{"formula": "titanium tantalum nitride (TiTaN2)", "sg": "I41/amd, #141", "case": "interstitial Sb (Sb(i)) diffusion, alloy with ordered site occupancies", "xc": "r²SCAN", "q_Bader(Sb) at the transition state [e]": -0.21, "magnetic moment of Sb at the transition state [μ_B]": 0, "V_rel (saddle point) [Å^3]": 36.2, "shortest Sb-N interatomic distance at the saddle point [Å]": 2.26, "shortest Sb-Ti interatomic distance at the saddle point [Å]": 2.33, "shortest Sb-Ta interatomic distance at the saddle point [Å]": 2.59}
{"formula": "substitutional antimony on an molybdenum site in a-MoN", "case": "site-averaged", "xc": "r²SCAN", "remark": "a learned potential made the glass", "Bader charge of Sb [e]": 0.98, "volume enclosed by the zero-flux surfaces around Sb [Å^3]": 16.4, "magnetic moment per Sb atom [μ_B]": 0, "minimum interatomic distance to Sb [Å]": 2.17}